Relaxed structures from a DFT study of the reaction Ge2H5* → GeH2* + GeH3* (decomposition of an adsorbed fragment; the group's GeH3 moves to a surface Ge atom that is three or more bonds from its site, and its Ge atom bonds to a surface Ge atom that is bonded to its site) at the two atoms of one dimer (Ge-Ge2H5 and Ge-H) on otherwise clean Si(001)-2×1, with its top layer of Ge

They can include metastable forms and reference structures, such as a clean host or a free molecule. Learned potentials proposed many of the starting structures, and made any amorphous part.

A slab (Ge18H38Si96), relaxed in r2SCAN+rVV10 with the first 64 atoms held:
152
Lattice="15.3748 0 0 0 15.3748 0 0 0 25" pbc="T T F"
H 1.922 0.789 6
H 5.766 0.789 6
H 9.609 0.789 6
H 13.453 0.789 6
H 1.922 3.055 6
H 5.766 3.055 6
H 9.609 3.055 6
H 13.453 3.055 6
H 1.922 4.633 6
H 5.766 4.633 6
H 9.609 4.633 6
H 13.453 4.633 6
H 1.922 6.899 6
H 5.766 6.899 6
H 9.609 6.899 6
H 13.453 6.899 6
H 1.922 8.476 6
H 5.766 8.476 6
H 9.609 8.476 6
H 13.453 8.476 6
H 1.922 10.742 6
H 5.766 10.742 6
H 9.609 10.742 6
H 13.453 10.742 6
H 1.922 12.32 6
H 5.766 12.32 6
H 9.609 12.32 6
H 13.453 12.32 6
H 1.922 14.586 6
H 5.766 14.586 6
H 9.609 14.586 6
H 13.453 14.586 6
Si 1.922 1.922 6.968
Si 5.766 1.922 6.968
Si 9.609 1.922 6.968
Si 13.453 1.922 6.968
Si 1.922 5.766 6.968
Si 5.766 5.766 6.968
Si 9.609 5.766 6.968
Si 13.453 5.766 6.968
Si 1.922 9.609 6.968
Si 5.766 9.609 6.968
Si 9.609 9.609 6.968
Si 13.453 9.609 6.968
Si 1.922 13.453 6.968
Si 5.766 13.453 6.968
Si 9.609 13.453 6.968
Si 13.453 13.453 6.968
Si 0 1.922 8.327
Si 3.844 1.922 8.327
Si 7.687 1.922 8.327
Si 11.531 1.922 8.327
Si 0 5.766 8.327
Si 3.844 5.766 8.327
Si 7.687 5.766 8.327
Si 11.531 5.766 8.327
Si 0 9.609 8.327
Si 3.844 9.609 8.327
Si 7.687 9.609 8.327
Si 11.531 9.609 8.327
Si 0 13.453 8.327
Si 3.844 13.453 8.327
Si 7.687 13.453 8.327
Si 11.531 13.453 8.327
Si 3.858 0 9.686
Si 7.638 0 9.687
Si 11.543 0 9.688
Si 15.323 -0.001 9.684
Si 3.886 3.843 9.684
Si 7.673 3.841 9.68
Si 11.582 3.844 9.688
Si 15.356 3.844 9.686
Si 3.856 7.687 9.683
Si 7.645 7.687 9.681
Si 11.556 7.687 9.682
Si 15.323 7.687 9.687
Si 3.886 11.533 9.682
Si 7.675 11.535 9.678
Si 11.586 11.532 9.686
Si 15.356 11.532 9.684
Si 9.584 0.001 10.973
Si 1.936 3.846 10.967
Si 9.627 3.844 10.964
Si 1.899 7.685 10.964
Si 9.597 7.687 10.955
Si 1.936 11.532 10.964
Si 9.631 11.537 10.957
Si 1.899 15.373 10.964
Si 5.744 -0.001 11.123
Si 13.429 -0.002 11.123
Si 5.788 3.835 11.109
Si 13.476 3.852 11.131
Si 5.749 7.684 11.109
Si 13.433 7.688 11.131
Si 5.788 11.542 11.104
Si 13.478 11.523 11.13
Si 1.92 1.92 12.297
Si 9.616 1.926 12.308
Si 1.926 5.765 12.302
Si 9.648 5.766 12.284
Si 1.921 9.61 12.292
Si 9.657 9.615 12.27
Si 1.925 13.452 12.303
Si 9.618 13.45 12.309
Si 5.768 1.922 12.519
Si 13.458 1.922 12.517
Si 5.749 5.757 12.498
Si 13.45 5.771 12.539
Si 5.751 9.617 12.484
Si 13.453 9.606 12.538
Si 5.769 13.451 12.518
Si 13.461 13.451 12.52
Si 7.766 5.789 13.736
Si 7.773 9.586 13.707
Si 0.077 1.79 13.796
Si 7.763 1.785 13.802
Si 3.768 2.043 13.787
Si 11.466 2.049 13.801
Si 3.762 5.633 13.777
Si 11.434 5.683 13.803
Si 0.086 5.911 13.806
Si 0.089 9.465 13.806
Si 3.761 9.741 13.756
Si 11.436 9.697 13.798
Si 3.775 13.319 13.797
Si 11.468 13.325 13.802
Si 0.082 13.576 13.802
Si 7.763 13.586 13.802
Ge 10.605 -0.001 14.607
Ge 0.937 3.847 14.591
Ge 8.689 3.794 14.633
Ge 0.95 11.522 14.602
Ge 8.686 11.574 14.628
Ge 2.911 15.369 14.605
Ge 3.014 7.692 14.71
Ge 8.414 7.698 15.021
Ge 10.922 7.693 14.998
Ge 3.315 3.837 15.387
Ge 11.064 3.859 15.405
Ge 3.337 11.512 15.391
Ge 11.061 11.515 15.405
Ge 0.53 15.373 15.411
Ge 8.219 15.373 15.409
Ge 0.558 7.688 15.45
H 4.174 7.996 16.274
H 11.396 7.696 16.461
H 4.85 5.759 17.077
Ge 7.379 7.902 17.199
Ge 5.055 7.243 17.358
H 7.493 9.352 17.674
H 8.068 7.005 18.233
H 4.397 7.617 18.684

A slab (Ge18H38Si96), relaxed in r2SCAN+rVV10 with the first 64 atoms held:
152
Lattice="15.3748 0 0 0 15.3748 0 0 0 25" pbc="T T F"
H 1.922 0.789 6
H 5.766 0.789 6
H 9.609 0.789 6
H 13.453 0.789 6
H 1.922 3.055 6
H 5.766 3.055 6
H 9.609 3.055 6
H 13.453 3.055 6
H 1.922 4.633 6
H 5.766 4.633 6
H 9.609 4.633 6
H 13.453 4.633 6
H 1.922 6.899 6
H 5.766 6.899 6
H 9.609 6.899 6
H 13.453 6.899 6
H 1.922 8.476 6
H 5.766 8.476 6
H 9.609 8.476 6
H 13.453 8.476 6
H 1.922 10.742 6
H 5.766 10.742 6
H 9.609 10.742 6
H 13.453 10.742 6
H 1.922 12.32 6
H 5.766 12.32 6
H 9.609 12.32 6
H 13.453 12.32 6
H 1.922 14.586 6
H 5.766 14.586 6
H 9.609 14.586 6
H 13.453 14.586 6
Si 1.922 1.922 6.968
Si 5.766 1.922 6.968
Si 9.609 1.922 6.968
Si 13.453 1.922 6.968
Si 1.922 5.766 6.968
Si 5.766 5.766 6.968
Si 9.609 5.766 6.968
Si 13.453 5.766 6.968
Si 1.922 9.609 6.968
Si 5.766 9.609 6.968
Si 9.609 9.609 6.968
Si 13.453 9.609 6.968
Si 1.922 13.453 6.968
Si 5.766 13.453 6.968
Si 9.609 13.453 6.968
Si 13.453 13.453 6.968
Si 0 1.922 8.327
Si 3.844 1.922 8.327
Si 7.687 1.922 8.327
Si 11.531 1.922 8.327
Si 0 5.766 8.327
Si 3.844 5.766 8.327
Si 7.687 5.766 8.327
Si 11.531 5.766 8.327
Si 0 9.609 8.327
Si 3.844 9.609 8.327
Si 7.687 9.609 8.327
Si 11.531 9.609 8.327
Si 0 13.453 8.327
Si 3.844 13.453 8.327
Si 7.687 13.453 8.327
Si 11.531 13.453 8.327
Si 3.859 0 9.688
Si 7.64 0.001 9.689
Si 11.539 0 9.69
Si 15.32 0.001 9.687
Si 3.89 3.841 9.679
Si 7.675 3.841 9.678
Si 11.586 3.839 9.681
Si 15.357 3.844 9.687
Si 3.856 7.689 9.683
Si 7.649 7.688 9.682
Si 11.559 7.691 9.677
Si 15.322 7.688 9.688
Si 3.889 11.532 9.683
Si 7.673 11.533 9.681
Si 11.576 11.531 9.689
Si 15.353 11.53 9.687
Si 1.897 0 10.965
Si 9.584 0.005 10.982
Si 1.944 3.844 10.962
Si 9.634 3.831 10.951
Si 1.899 7.688 10.966
Si 9.607 7.69 10.95
Si 1.939 11.531 10.962
Si 9.622 11.531 10.97
Si 5.745 0.001 11.125
Si 13.425 0.003 11.126
Si 5.786 3.833 11.104
Si 13.474 3.847 11.127
Si 5.748 7.69 11.106
Si 13.431 7.688 11.13
Si 5.787 11.538 11.112
Si 13.469 11.527 11.131
Si 9.674 5.758 12.246
Si 1.922 1.923 12.301
Si 9.604 1.929 12.319
Si 1.926 5.764 12.301
Si 1.916 9.611 12.302
Si 9.639 9.606 12.288
Si 1.92 13.452 12.3
Si 9.609 13.45 12.314
Si 5.77 1.925 12.521
Si 13.443 1.924 12.525
Si 5.752 5.761 12.48
Si 13.437 5.764 12.529
Si 5.748 9.613 12.5
Si 13.43 9.609 12.536
Si 5.767 13.451 12.519
Si 13.448 13.454 12.522
Si 7.8 5.786 13.646
Si 7.759 9.582 13.746
Si 0.073 1.795 13.795
Si 7.764 1.798 13.805
Si 3.773 2.053 13.791
Si 11.451 2.068 13.815
Si 3.779 5.638 13.791
Si 11.431 5.663 13.797
Si 0.074 5.891 13.789
Si 0.066 9.478 13.796
Si 3.766 9.744 13.793
Si 11.421 9.692 13.81
Si 3.77 13.325 13.79
Si 11.454 13.335 13.81
Si 0.073 13.579 13.795
Si 7.756 13.592 13.809
Ge 2.915 0.002 14.602
Ge 10.585 0.014 14.611
Ge 0.94 3.845 14.607
Ge 2.917 7.688 14.601
Ge 0.934 11.527 14.607
Ge 8.678 11.58 14.642
Ge 8.599 3.831 14.742
Ge 8.42 7.653 14.995
Ge 10.92 7.672 14.992
Ge 0.534 0 15.403
Ge 8.199 0.011 15.411
Ge 3.328 3.846 15.404
Ge 11.044 3.871 15.432
Ge 0.536 7.682 15.403
Ge 3.322 11.536 15.409
Ge 11.053 11.52 15.41
H 7.602 4.008 16.366
H 11.386 7.664 16.459
H 5.724 7.408 16.842
Ge 7.231 7.222 17.057
Ge 7.558 4.911 17.69
H 7.663 8.064 18.257
H 8.894 4.623 18.359
H 6.411 4.268 18.464

A slab (Ge18H38Si96), relaxed in r2SCAN+rVV10 with the first 64 atoms held:
152
Lattice="15.3748 0 0 0 15.3748 0 0 0 25" pbc="T T F"
H 1.922 0.789 6
H 5.766 0.789 6
H 9.609 0.789 6
H 13.453 0.789 6
H 1.922 3.055 6
H 5.766 3.055 6
H 9.609 3.055 6
H 13.453 3.055 6
H 1.922 4.633 6
H 5.766 4.633 6
H 9.609 4.633 6
H 13.453 4.633 6
H 1.922 6.899 6
H 5.766 6.899 6
H 9.609 6.899 6
H 13.453 6.899 6
H 1.922 8.476 6
H 5.766 8.476 6
H 9.609 8.476 6
H 13.453 8.476 6
H 1.922 10.742 6
H 5.766 10.742 6
H 9.609 10.742 6
H 13.453 10.742 6
H 1.922 12.32 6
H 5.766 12.32 6
H 9.609 12.32 6
H 13.453 12.32 6
H 1.922 14.586 6
H 5.766 14.586 6
H 9.609 14.586 6
H 13.453 14.586 6
Si 1.922 1.922 6.968
Si 5.766 1.922 6.968
Si 9.609 1.922 6.968
Si 13.453 1.922 6.968
Si 1.922 5.766 6.968
Si 5.766 5.766 6.968
Si 9.609 5.766 6.968
Si 13.453 5.766 6.968
Si 1.922 9.609 6.968
Si 5.766 9.609 6.968
Si 9.609 9.609 6.968
Si 13.453 9.609 6.968
Si 1.922 13.453 6.968
Si 5.766 13.453 6.968
Si 9.609 13.453 6.968
Si 13.453 13.453 6.968
Si 0 1.922 8.327
Si 3.844 1.922 8.327
Si 7.687 1.922 8.327
Si 11.531 1.922 8.327
Si 0 5.766 8.327
Si 3.844 5.766 8.327
Si 7.687 5.766 8.327
Si 11.531 5.766 8.327
Si 0 9.609 8.327
Si 3.844 9.609 8.327
Si 7.687 9.609 8.327
Si 11.531 9.609 8.327
Si 0 13.453 8.327
Si 3.844 13.453 8.327
Si 7.687 13.453 8.327
Si 11.531 13.453 8.327
Si 3.874 0 9.691
Si 7.659 0 9.695
Si 11.565 0 9.68
Si 15.339 -0.001 9.679
Si 3.875 3.844 9.679
Si 7.656 3.843 9.676
Si 11.566 3.842 9.691
Si 15.346 3.843 9.692
Si 3.874 7.687 9.692
Si 7.648 7.687 9.687
Si 11.56 7.688 9.677
Si 15.341 7.687 9.679
Si 3.875 11.531 9.678
Si 7.657 11.533 9.675
Si 11.567 11.533 9.69
Si 15.345 11.533 9.69
Si 9.624 0.002 10.972
Si 1.929 3.846 10.969
Si 9.605 3.842 10.961
Si 1.911 7.685 10.963
Si 9.611 7.688 10.955
Si 1.928 11.531 10.966
Si 9.606 11.535 10.959
Si 1.91 15.372 10.963
Si 5.765 0 11.132
Si 13.451 0 11.113
Si 5.767 3.844 11.102
Si 13.457 3.844 11.136
Si 5.763 7.686 11.136
Si 13.447 7.688 11.106
Si 5.767 11.532 11.1
Si 13.457 11.533 11.136
Si 1.916 1.918 12.297
Si 9.603 1.927 12.309
Si 1.929 5.766 12.303
Si 9.575 5.764 12.278
Si 1.923 9.608 12.294
Si 9.576 9.614 12.276
Si 1.922 13.453 12.303
Si 9.607 13.451 12.307
Si 5.761 1.931 12.51
Si 13.452 1.915 12.524
Si 5.771 5.749 12.516
Si 13.476 5.779 12.519
Si 5.774 9.626 12.509
Si 13.478 9.598 12.519
Si 5.761 13.443 12.51
Si 13.456 13.46 12.526
Si 11.441 5.804 13.745
Si 11.442 9.575 13.743
Si 0.075 1.785 13.797
Si 11.454 1.783 13.805
Si 3.766 2.048 13.784
Si 7.748 2.055 13.797
Si 3.768 5.633 13.772
Si 7.776 5.667 13.778
Si 0.095 5.916 13.813
Si 0.097 9.46 13.813
Si 3.765 9.742 13.752
Si 7.776 9.712 13.774
Si 3.773 13.314 13.795
Si 7.752 13.324 13.792
Si 0.079 13.583 13.802
Si 11.457 13.596 13.804
Ge 8.603 0.002 14.604
Ge 0.935 3.844 14.589
Ge 10.534 3.799 14.631
Ge 0.945 11.526 14.6
Ge 10.535 11.581 14.626
Ge 2.92 15.369 14.602
Ge 3.035 7.692 14.725
Ge 8.243 7.691 14.964
Ge 10.746 7.691 15.043
Ge 0.539 -0.001 15.414
Ge 10.986 0.002 15.414
Ge 3.31 3.841 15.383
Ge 8.155 3.862 15.4
Ge 3.329 11.51 15.389
Ge 8.157 11.52 15.395
Ge 0.569 7.688 15.461
H 4.161 7.976 16.257
H 11.33 7.691 16.463
H 4.67 5.754 17.204
Ge 7.351 7.749 17.216
Ge 4.991 7.232 17.401
H 7.549 9.121 17.86
H 8.003 6.699 18.12
H 4.324 7.747 18.675

A slab (Ge18H38Si96), relaxed in r2SCAN+rVV10 with the first 64 atoms held:
152
Lattice="15.3748 0 0 0 15.3748 0 0 0 25" pbc="T T F"
H 1.922 0.789 6
H 5.766 0.789 6
H 9.609 0.789 6
H 13.453 0.789 6
H 1.922 3.055 6
H 5.766 3.055 6
H 9.609 3.055 6
H 13.453 3.055 6
H 1.922 4.633 6
H 5.766 4.633 6
H 9.609 4.633 6
H 13.453 4.633 6
H 1.922 6.899 6
H 5.766 6.899 6
H 9.609 6.899 6
H 13.453 6.899 6
H 1.922 8.476 6
H 5.766 8.476 6
H 9.609 8.476 6
H 13.453 8.476 6
H 1.922 10.742 6
H 5.766 10.742 6
H 9.609 10.742 6
H 13.453 10.742 6
H 1.922 12.32 6
H 5.766 12.32 6
H 9.609 12.32 6
H 13.453 12.32 6
H 1.922 14.586 6
H 5.766 14.586 6
H 9.609 14.586 6
H 13.453 14.586 6
Si 1.922 1.922 6.968
Si 5.766 1.922 6.968
Si 9.609 1.922 6.968
Si 13.453 1.922 6.968
Si 1.922 5.766 6.968
Si 5.766 5.766 6.968
Si 9.609 5.766 6.968
Si 13.453 5.766 6.968
Si 1.922 9.609 6.968
Si 5.766 9.609 6.968
Si 9.609 9.609 6.968
Si 13.453 9.609 6.968
Si 1.922 13.453 6.968
Si 5.766 13.453 6.968
Si 9.609 13.453 6.968
Si 13.453 13.453 6.968
Si 0 1.922 8.327
Si 3.844 1.922 8.327
Si 7.687 1.922 8.327
Si 11.531 1.922 8.327
Si 0 5.766 8.327
Si 3.844 5.766 8.327
Si 7.687 5.766 8.327
Si 11.531 5.766 8.327
Si 0 9.609 8.327
Si 3.844 9.609 8.327
Si 7.687 9.609 8.327
Si 11.531 9.609 8.327
Si 0 13.453 8.327
Si 3.844 13.453 8.327
Si 7.687 13.453 8.327
Si 11.531 13.453 8.327
Si 3.874 0 9.691
Si 7.658 0 9.695
Si 11.564 0 9.679
Si 15.338 0 9.68
Si 3.88 3.844 9.677
Si 7.657 3.843 9.677
Si 11.565 3.841 9.688
Si 15.348 3.844 9.693
Si 3.874 7.688 9.693
Si 7.647 7.688 9.688
Si 11.558 7.688 9.674
Si 15.339 7.688 9.68
Si 3.88 11.531 9.678
Si 7.656 11.532 9.677
Si 11.564 11.534 9.688
Si 15.347 11.531 9.692
Si 1.91 0 10.964
Si 9.623 0 10.971
Si 1.936 3.846 10.966
Si 9.607 3.84 10.959
Si 1.91 7.687 10.965
Si 9.611 7.688 10.952
Si 1.935 11.53 10.966
Si 9.605 11.533 10.96
Si 5.764 -0.001 11.133
Si 13.449 0 11.112
Si 5.768 3.847 11.106
Si 13.454 3.84 11.131
Si 5.761 7.689 11.139
Si 13.444 7.688 11.104
Si 5.767 11.528 11.107
Si 13.453 11.535 11.131
Si 1.92 1.922 12.301
Si 9.603 1.925 12.306
Si 1.924 5.767 12.304
Si 9.577 5.763 12.27
Si 1.922 9.608 12.305
Si 9.57 9.612 12.276
Si 9.603 13.45 12.305
Si 1.92 13.453 12.301
Si 5.758 1.932 12.511
Si 13.449 1.915 12.523
Si 5.776 5.754 12.519
Si 13.461 5.774 12.51
Si 5.776 9.623 12.522
Si 13.459 9.601 12.511
Si 5.762 13.442 12.513
Si 13.448 13.46 12.523
Si 11.437 5.806 13.745
Si 11.434 9.571 13.745
Si 0.073 1.787 13.795
Si 11.452 1.782 13.805
Si 7.748 2.047 13.791
Si 3.768 2.059 13.793
Si 3.777 5.635 13.792
Si 7.786 5.682 13.77
Si 0.076 5.899 13.798
Si 0.074 9.473 13.799
Si 3.776 9.744 13.792
Si 7.781 9.697 13.784
Si 3.769 13.319 13.792
Si 7.752 13.317 13.796
Si 0.072 13.585 13.794
Si 11.451 13.594 13.804
Ge 2.918 0.001 14.6
Ge 0.93 3.842 14.603
Ge 10.534 3.799 14.628
Ge 2.928 7.689 14.608
Ge 0.928 11.53 14.603
Ge 10.527 11.578 14.626
Ge 8.603 15.37 14.603
Ge 8.247 7.683 14.992
Ge 10.744 7.689 15.05
Ge 10.985 0 15.415
Ge 3.312 3.849 15.408
Ge 8.155 3.864 15.377
Ge 0.54 7.685 15.415
Ge 3.31 11.53 15.408
Ge 8.154 11.51 15.399
Ge 0.536 15.373 15.41
H 11.357 7.692 16.457
H 5.748 7.279 16.956
Ge 7.229 7.613 17.189
H 7.282 9.005 17.823
H 9.626 5.637 18.19
H 7.386 4.717 18.711
Ge 8.221 5.988 18.672
H 8.329 6.568 20.082

A slab (Ge18H38Si96), relaxed in r2SCAN+rVV10 with the first 64 atoms held:
152
Lattice="15.3748 0 0 0 15.3748 0 0 0 25" pbc="T T F"
H 1.922 0.789 6
H 5.766 0.789 6
H 9.609 0.789 6
H 13.453 0.789 6
H 1.922 3.055 6
H 5.766 3.055 6
H 9.609 3.055 6
H 13.453 3.055 6
H 1.922 4.633 6
H 5.766 4.633 6
H 9.609 4.633 6
H 13.453 4.633 6
H 1.922 6.899 6
H 5.766 6.899 6
H 9.609 6.899 6
H 13.453 6.899 6
H 1.922 8.476 6
H 5.766 8.476 6
H 9.609 8.476 6
H 13.453 8.476 6
H 1.922 10.742 6
H 5.766 10.742 6
H 9.609 10.742 6
H 13.453 10.742 6
H 1.922 12.32 6
H 5.766 12.32 6
H 9.609 12.32 6
H 13.453 12.32 6
H 1.922 14.586 6
H 5.766 14.586 6
H 9.609 14.586 6
H 13.453 14.586 6
Si 1.922 1.922 6.968
Si 5.766 1.922 6.968
Si 9.609 1.922 6.968
Si 13.453 1.922 6.968
Si 1.922 5.766 6.968
Si 5.766 5.766 6.968
Si 9.609 5.766 6.968
Si 13.453 5.766 6.968
Si 1.922 9.609 6.968
Si 5.766 9.609 6.968
Si 9.609 9.609 6.968
Si 13.453 9.609 6.968
Si 1.922 13.453 6.968
Si 5.766 13.453 6.968
Si 9.609 13.453 6.968
Si 13.453 13.453 6.968
Si 0 1.922 8.327
Si 3.844 1.922 8.327
Si 7.687 1.922 8.327
Si 11.531 1.922 8.327
Si 0 5.766 8.327
Si 3.844 5.766 8.327
Si 7.687 5.766 8.327
Si 11.531 5.766 8.327
Si 0 9.609 8.327
Si 3.844 9.609 8.327
Si 7.687 9.609 8.327
Si 11.531 9.609 8.327
Si 0 13.453 8.327
Si 3.844 13.453 8.327
Si 7.687 13.453 8.327
Si 11.531 13.453 8.327
Si 3.866 0.001 9.692
Si 7.658 0.003 9.694
Si 11.555 -0.001 9.685
Si 15.328 -0.001 9.684
Si 3.884 3.844 9.682
Si 7.659 3.843 9.68
Si 11.562 3.842 9.692
Si 15.348 3.843 9.691
Si 3.868 7.685 9.689
Si 7.652 7.687 9.686
Si 11.562 7.685 9.674
Si 15.334 7.689 9.682
Si 3.878 11.533 9.675
Si 7.667 11.531 9.672
Si 11.579 11.535 9.682
Si 15.346 11.532 9.691
Si 9.619 11.539 10.944
Si 1.902 -0.001 10.966
Si 1.936 3.844 10.965
Si 9.603 3.843 10.971
Si 1.907 7.688 10.966
Si 9.615 7.684 10.952
Si 1.935 11.531 10.963
Si 9.611 15.371 10.984
Si 5.762 0.01 11.127
Si 5.775 3.847 11.116
Si 13.456 3.837 11.129
Si 5.758 7.677 11.124
Si 13.441 7.697 11.113
Si 5.775 11.535 11.09
Si 13.463 11.536 11.138
Si 13.438 15.361 11.125
Si 9.674 9.617 12.248
Si 1.92 1.922 12.302
Si 9.608 1.926 12.322
Si 1.922 5.766 12.302
Si 9.576 5.769 12.287
Si 1.924 9.611 12.302
Si 9.664 13.438 12.303
Si 1.914 13.45 12.302
Si 5.768 1.931 12.526
Si 13.449 1.911 12.522
Si 5.779 5.759 12.53
Si 13.462 5.772 12.502
Si 5.751 9.622 12.484
Si 13.439 9.607 12.528
Si 5.743 13.446 12.497
Si 13.413 13.453 12.547
Si 11.446 5.805 13.744
Si 7.801 9.593 13.652
Si 0.071 1.785 13.796
Si 11.463 1.776 13.82
Si 3.769 2.059 13.796
Si 7.757 2.068 13.821
Si 3.774 5.634 13.791
Si 7.785 5.674 13.801
Si 0.074 5.897 13.795
Si 0.072 9.48 13.79
Si 3.776 9.743 13.794
Si 11.436 9.719 13.797
Si 3.763 13.322 13.794
Si 11.42 13.42 13.849
Si 7.753 13.452 13.75
Si 0.06 13.579 13.79
Ge 2.912 0.004 14.603
Ge 8.707 0.058 14.638
Ge 0.925 3.841 14.604
Ge 10.55 3.799 14.635
Ge 2.92 7.687 14.601
Ge 0.927 11.531 14.607
Ge 8.694 11.505 14.767
Ge 8.352 7.689 14.967
Ge 10.848 7.74 15.011
Ge 3.309 3.849 15.409
Ge 8.171 3.873 15.416
Ge 0.536 7.691 15.405
Ge 3.318 11.531 15.409
Ge 11.134 11.538 15.415
Ge 11.071 15.313 15.382
Ge 0.531 15.366 15.405
H 7.657 11.352 16.365
H 11.364 7.682 16.458
H 5.756 7.909 16.965
Ge 7.267 8.137 17.086
Ge 7.542 10.463 17.694
H 7.787 7.336 18.279
H 8.837 10.791 18.424
H 6.349 11.12 18.384
